At the rVV10 level, ZrTiV2S8 in C2/m shows a ΔEf of -1.2 eV/atom. According to hybrid DFT (HSE06), Sc6TaNbO2 in Fm-3m has a cell volume per atom of 17 Å³/atom. According to DFT (r2SCAN), IrRuGe in P-62m has a volumetric mass density of 13.90 g/cm^3, an average nearest-neighbour interatomic distance of 2.431 Å, a unit-cell parameter a of 6.270 Å, a c-axis length of 3.850 Å and an average Ru-site bond length (11 nearest neighbors) of 2.804 Å. According to DFT (PBEsol), Sc3RuRh2Ga3 in P-62m has a lowest optical-branch frequency at the BZ center (negative for an imaginary mode) of 65.80 cm⁻¹, a phonon-limited in-plane resistivity ρab at 300 K of 88.85 μΩ·cm, a ρc (phonon-limited, 300 K) of 44.30 μΩ·cm, an electron-phonon interaction constant lambda of 0.653 and a mean free path of electrons at 300 K of 2.954 nm.